First-principles data

Crystal & Space group & Theory & Net magnetic moment [μB/atom] \\
\hline
Ag5CoF8 & I-4 & r²SCAN+U & 0.29 \\
Y$_{2}$ScIn$_{2}$ & Immm, No. 71 & r2SCAN & 0.24 \\
KBiVCl$_{6}$ & P$\bar{3}$1c, No. 163 & r²SCAN+U+rVV10 & 0.33 \\
C$_{4}$H$_{12}$Cl$_{2}$CoN$_{20}$ & P4nc, No. 104 & r²SCAN+rVV10 & 0.00 \\
MgRh3In3 & R-3m & r2SCAN & 0.07 \\
K$_{2}$BrF$_{8}$ & C2/m, No. 12 & r2SCAN & 0.09 \\
CrCl2 & P21/c & r²SCAN+U & 0.00 \\
Ag3SiF8 & C222 & r2SCAN & 0.08 \\
Y5Cu2Te2 & Cmce & r²SCAN+rVV10 & 0.08 \\
ZrRh$_{2}$Au & P4/mmm, No. 123 & r2SCAN & 0.09 \\
Cl$_{2}$H$_{2}$U & R-3m, No. 166 & r²SCAN+rVV10 & 0.40 \\
Ni$_{5}$Rh$_{4}$Ir & C2/m, No. 12 & r2SCAN & 0.72 \\
Ti$_{2}$V$_{2}$Ru & I4/mmm, No. 139 & r2SCAN & 0.00 \\
Fe$_{3}$Sb$_{4}$O$_{6}$F$_{6}$ & R3m, No. 160 & r²SCAN+U & 0.00 \\
NiSbO2I & P21/m & r²SCAN+U+rVV10 & 0.00 \\
NiInCr$_{4}$Se$_{8}$ & F$\bar{4}$3m, No. 216 & r2SCAN & 0.00 \\